First-principles data

Within r²SCAN, C15 SrRh2(110) surface (top layer a half-occupied layer of Rh, then SrRh) is found to have a surface energy of 1.4 J/m^2.
Within HSE06, YVSe4 (P-1) is found to have a theoretical band gap energy E_g of the free-standing monolayer of 1.86 eV.
V on In's site in Ra2In2O5 (Ima2) (site 4b at 0.25 0.56 0.02, in the growth that favours it most) was studied in r2SCAN with HSE06 band edges (remark: further charges may be stable), where its defect formation energy at the valence band maximum (q = +2) equals -3.15 eV and its defect formation energy at the valence band maximum (q = +1) equals -1.59 eV.
Within r²SCAN, Cu1 S4 Zr2(110) surface (Fd-3m) (top layer a half-occupied layer of ZrS2, then CuZrS2) is found to have a mean tensile surface stress (τ_11 + τ_22)/2 of -0.8 N/m.
Within r²SCAN, Hf2 Ni1 Ru1 Sb2(101) surface (I-42d) (top layer a half-occupied layer of HfSb, then Ru, HfSb and Ni, from the bulk band edges) is found to have a VBM depth below vacuum of 4.0 eV.
Ba1 La2 Te4(001) surface (Cmcm) (top layer Te, then La, from the bulk band edges) was studied in HSE06, where its VBM depth below vacuum equals 5.3 eV.
Within r²SCAN, Ba3 O9 Sr1 Ta2(01-12) surface (P-3m1) (top layer a half-occupied layer of O, then Ta) is found to have a mean tensile surface stress (τ_11 + τ_22)/2 of -0.1 N/m.
Within r2SCAN+rVV10, a neutral Pm vacancy in Nd4PmTm3Se8 (R-3m) (Pm-rich) is found to have an unrelaxed defect formation energy of 1.39 eV.
Ba1 Br2 H6 N2 (R-3m) was studied in r2SCAN+rVV10, where its distance to the convex hull equals 0.0 meV/atom, its cohesive energy (E_coh) equals 3.60 eV per atom and its density ρ equals 3.53 g cm⁻³.
Within r2SCAN+rVV10, Co1 Rh1 Se4 (P2/m) is found to have a monolayer thickness excluding van der Waals radii of 2.86 Å, an interlayer d-spacing of the bulk of 5.08 Å and a shortest interlayer contact of 3.23 Å.
Within r2SCAN with HSE06 band edges, interstitial H in Ca2AgBiS4 (Fmm2) (in the growth that favours it most) is found to have a formation energy (E_F = E_g/2) of 1.10 eV.
rhombohedral gallium trifluoride(10-14) surface (top layer F, then GaF, from the bulk band edges) was studied in HSE06, where its VBM depth below vacuum equals 13.7 eV.
Within r²SCAN, Ru1 Ti2 V2(101) surface (I4/mmm) (top layer Ti, then V) is found to have a local moment on the vanadium atoms nearest the surface of 2.11 μ_B.
Within r²SCAN, the (001) surface of KTlO (C2/m) (ending in Tl over O, from the bulk band edges) is found to have a conduction band minimum below the vacuum level of 2.7 eV.
Mo2 O9 Zn3(100) surface (P21/m) (top layer O, then Mo and, on the other side, top layer 2 O, then O, Zn and Mo) was studied in r²SCAN, where its averaged surface energy E_surf equals 0.53 J/m^2, its occupied surface-state energy relative to the VBM equals 0.19 eV and its tensile surface stress averaged over both faces and all in-plane directions equals 0.7 N/m.
Within r²SCAN, the (10-10) surface of BaPt5 (P6/mmm) (ending in BaPt over Pt) is found to have an E_vac − E_F of 3.0 eV.
Within PBE0, an yttrium-on-calcium substitution paired with a hydrogen interstitial defect in fluorite calcium fluoride (remark: the host may rearrange around Y_Ca–H_i(-1)) is found to have a binding energy (Y_Ca^0 + H_i^-1 ⇌ (Y_Ca-H_i)^-1, positive if bound) of 0.62 eV.
Li1 O4 Si1 Y1(011) surface (P21/c) (top layer Li, then O) was studied in r²SCAN, where its surface energy equals 1.0 J/m^2.
The neutral gold vacancy in Al1 Au1 Ti1 (P63/mmc) (Au-rich conditions) was studied in r²SCAN, where its formation energy E_f equals 2.4 eV.
Within r²SCAN, a sulfur-on-nitrogen substitution paired with a fluorine interstitial defect in wurtzite gallium(III) nitride is found to have a metastable (0/+1) level relative to the valence band maximum of -0.48 eV.
A lutetium-on-hafnium substitution paired with a zirconium-on-hafnium substitution in baddeleyite-type hafnium dioxide was studied in HSE06, where its total magnetic moment in charge state +1 equals 2 μ_B, its total magnetic moment in charge state 0 equals 1 μ_B and its total magnetic moment in charge state -1 equals 0 μ_B.
The neutral tin vacancy in L21 Co2ZrSn (Sn-rich conditions) was studied in r²SCAN (remark: ends as Co on Sn's site beside a vacancy of Co), where its formation energy E_f equals 2.2 eV.
Within r²SCAN, a neutral O vacancy in YScO3 (Pnma) (site 8d at 0.19 0.57 0.69, O-rich) is found to have an unrelaxed defect formation energy of 7.06 eV and a variation of the total magnetic moment of 0.0 μ_B.
Within HSE06, the (100) surface of tellurite (tellurium dioxide) (top layer a half-occupied layer of Te, then a half-occupied layer of O, a half-occupied layer of O, a half-occupied layer of O, a half-occupied layer of O, a half-occupied layer of Te and Te, from the bulk band edges) is found to have a conduction band minimum below the vacuum level of 2.6 eV.